DFT results

Crystal  Space group  Method  Bandgap calculated with spin–orbit coupling (SOC) [eV]
SnGe  P63mc  hybrid DFT (HSE06)  0.00
PtAuAl4  P4/mmm  DFT (r2SCAN)  0.00
IrPt3Zn4  P4/mmm  DFT (r2SCAN)  0.00
orthorhombic Sn₂Ta  Fddd  DFT (r2SCAN)  0.00
monoclinic GeLa₄Sb  P2₁/m  DFT (r2SCAN)  0.00
Bi3PtO7  C2221  hybrid DFT (HSE06)  0.00
monoclinic Bi₂Cs₂Tl  C2/c  r2SCAN+rVV10  0.00
rhombohedral Te₆Ti₃V  R-3  r2SCAN+rVV10  0.00
Ir2Ga  Cmc21  DFT (r2SCAN)  0.00
orthorhombic AgCuSn₂Te₄  Fmm2  hybrid DFT (HSE06)  0.00
Y4Rh2IrGa  P4/mmm  DFT (r2SCAN)  0.00
Ta3GeB2  P63/mmc  DFT (r2SCAN)  0.00